First-principles data

Q: What does VASP (PBEsol with hybrid band edges) give for SnS doped to 10^20.1 atoms/cm³ with sodium and to 10^19.8 atoms/cm³ with antimony (grown at 420 °C, anion share 1) (remark: in holes, at the solubility limit)?
A: The log10 of the doping limit per cm³ is 19.97.

Task: estimate the VASP (PBEsol) result for Cu<sub>2</sub>O doped to 10^15 cm⁻³ with magnesium, grown at 1100 °C in 10^−2 bar of hydrogen with the anion chemical potential a fraction 1 of the way from the anion-poor to the anion-rich limit, and subsequently annealed at 775 °C (remark: hydrogen from H2 or its compound with the anion, whichever gives it the lower chemical potential; in holes, at the solubility limit).
Answer: log10 of the doping limit per cm³ 20.81

Task: estimate the VASP (PBEsol with hybrid band edges) result for MgTe-based alloy (ZnTe fraction: 48%, dopant: Li, doping level: 10^17.3/cm³, growth temp.: 500 °C, anion share: 1) (remark: in holes, at the solubility limit).
Answer: log10 of the doping limit per cm³ 14.14

Task: estimate the DFT code (r²SCAN) result for WS2, doped with 10^20.7 cm⁻³ Nb, grown at 1100 °C with anion share 0.55 (remark: in holes, at the solubility limit).
Answer: log10 of the doping limit per cm³ 20.73